non-crystalline O₀.₅₇₁₄In₀.₁₄₂₉Ga₀.₁₄₂₉Zn₀.₁₄₂₉, indium-site thallium
functional: HSE06 hybrid DFT
remark: this method failed its lab check; a learned potential made the glass; often metastable
σ[ε(0/-1)] over sites, level referenced to the VBM: 0.28 eV
σ[ε(-1/-2)] over sites, level referenced to the VBM: 0.47 eV
σ[ε(0/-2)] over sites, level referenced to the VBM: 0.38 eV

glassy Si₇₃C₂₇ (at.%, 2.516 g/cc)
functional: r²SCAN with HSE06's shift
remark: a learned potential made the glass; this method failed a lab check: refractive index
refractive index at 633 nm: 3.835

melt-quenched amorphous Co₅₆Zr₁₁Ge₁₄P₁₉
functional: r2SCAN meta-GGA
remark: a learned potential made the glass
harmonic phonon specific heat at 500 K: 0.406 J/g·K
harmonic phonon specific heat at 600 K: 0.411 J/g·K

non-crystalline Si₀.₄Al₀.₃₆La₀.₂₄O₁.₇
functional: r²SCAN+rVV10
remark: a learned potential made the glass
mean Born effective charge (BEC) on aluminum atoms: 2.73 e
mean Born effective charge (BEC) on lanthanum atoms: 3.95 e
mean Born effective charge (BEC) on oxygen atoms: -1.88 e
mean Born effective charge (BEC) on silicon atoms: 3.19 e

glassy Si₃₃.₃₃O₆₆.₆₇ (at.%), Gd dopant on a Si site, average over sites
functional: r2SCAN meta-GGA
remark: the same calculation in HSE06 failed its lab check; a learned potential made the glass
charge-state transition level (1-/0) referenced to the VBM: 1.32 eV

amorphous La72Sr28 oxide
functional: r²SCAN+rVV10
remark: a learned potential made the glass
mean Born effective charge (BEC) on lanthanum atoms: 3.92 e
mean Born effective charge (BEC) on oxygen atoms: -2.58 e
mean Born effective charge (BEC) on strontium atoms: 2.44 e

glassy C₆₀H₄₀ (2.391 g/cc)
functional: r²SCAN+rVV10
remark: a learned potential made the glass; the glass is under strong stress
harmonic phonon specific heat at 500 K: 1.55 J/g·K
harmonic phonon specific heat at 600 K: 1.82 J/g·K

glassy Ge₂₀Te₂₁Se₅₉
functional: r²SCAN+rVV10
remark: a learned potential made the glass; this method failed its lab check; its conductivities tend to be low
Allen-Feldman thermal conductivity at 100 K: 0.121 W m⁻¹ K⁻¹
Allen-Feldman thermal conductivity at 150 K: 0.127 W m⁻¹ K⁻¹
Allen-Feldman thermal conductivity at 200 K: 0.129 W m⁻¹ K⁻¹
Allen-Feldman thermal conductivity at 250 K: 0.131 W m⁻¹ K⁻¹
Allen-Feldman thermal conductivity at 400 K: 0.132 W m⁻¹ K⁻¹
Allen-Feldman thermal conductivity at 500 K: 0.132 W m⁻¹ K⁻¹

glassy Al₀.₇₇Si₀.₂₃O₀.₆₄₆N₀.₆₄₆
functional: r²SCAN+rVV10
remark: a learned potential made the glass
mean Born effective charge (BEC) on aluminum atoms: 2.74 e
mean Born effective charge (BEC) on nitrogen atoms: -2.33 e
mean Born effective charge (BEC) on oxygen atoms: -2.03 e
mean Born effective charge (BEC) on silicon atoms: 3.08 e

melt-quenched amorphous Ni₅₀W₁₀Ta₆B₃₄
functional: r2SCAN meta-GGA
remark: a learned potential made the glass
ρKG(300 K): 177 uOhm cm

glassy (HfO₂)₀.₆₇₅(Ta₂O₅)₀.₂₀₅(BaO)₀.₁₂
functional: r²SCAN+rVV10
remark: a learned potential made the glass; this method failed its lab check; its conductivities tend to be low
Allen-Feldman thermal conductivity at 100 K: 0.370 W m⁻¹ K⁻¹
Allen-Feldman thermal conductivity at 150 K: 0.501 W m⁻¹ K⁻¹
Allen-Feldman thermal conductivity at 200 K: 0.601 W m⁻¹ K⁻¹
Allen-Feldman thermal conductivity at 250 K: 0.674 W m⁻¹ K⁻¹
Allen-Feldman thermal conductivity at 400 K: 0.796 W m⁻¹ K⁻¹
Allen-Feldman thermal conductivity at 500 K: 0.835 W m⁻¹ K⁻¹

amorphous Ta63Si24Ti13 oxide
functional: r²SCAN+rVV10
remark: a learned potential made the glass
mass density ρm: 5.88 g/cc